DFT results

[PBEsol] tetragonal BaCuZnGa2 in I-4m2, #119: (ρλ)_c = 14.31 10⁻¹⁶ Ω m²
[r²SCAN] tetragonal YNi2GeP in I4mm, #107: (ρλ)_c = 9.106 10⁻¹⁶ Ω m²
[r²SCAN] tetragonal MgScGe2 in P4/mmm, #123: (ρλ)_c = 13.12 10⁻¹⁶ Ω m²
[r²SCAN] LaInAlGe2 in P3m1: (ρλ)_c = 117.8 10⁻¹⁶ Ω m²
[PBEsol] tetragonal ordered Mg0.5Zn0.5Hf in P4mm, #99 (remark: doubtful: two programs disagree under PBEsol): (ρλ)_c = 22.20 10⁻¹⁶ Ω m²
[r²SCAN] tetragonal CaZrP in P4/nmm, #129: (ρλ)_c = 485.7 10⁻¹⁶ Ω m²
[r²SCAN] tetragonal RuPdNi2Ge2 in P4mm, #99: (ρλ)_c = 19.67 10⁻¹⁶ Ω m²
[r²SCAN] tetragonal Cu3Ga2Al in P4/mmm, #123, at the lattice parameters of Ni3Ga2Al: (ρλ)_c = 8.953 10⁻¹⁶ Ω m²
[r²SCAN] Ru5Cu in P-62m: (ρλ)_c = 8.644 10⁻¹⁶ Ω m²
[r²SCAN] tetragonal Sc3RhGa2 in P4/mmm, #123: (ρλ)_c = 21.31 10⁻¹⁶ Ω m²
[r²SCAN] tetragonal SrRuIrAs2 in I-4m2, #119, at the lattice parameters of BaRuIrAs2: (ρλ)_c = 34.92 10⁻¹⁶ Ω m²
[SOGGA] Ga2Al in P4/mmm: (ρλ)_c = 5.830 10⁻¹⁶ Ω m²
[PBEsol] tetragonal AuInGa2 in P4/mmm, #123, at the lattice parameters of AuInSn2: (ρλ)_c = 10.88 10⁻¹⁶ Ω m²
[PBEsol] hexagonal NbB2: (ρλ)_c = 5.914 10⁻¹⁶ Ω m²
[PBEsol] trigonal B3N2As in P3m1, #156, P = 4 GPa: (ρλ)_c = 24.18 10⁻¹⁶ Ω m²
[r²SCAN] tetragonal CaIrGe3 in I4mm, #107: (ρλ)_c = 13.49 10⁻¹⁶ Ω m²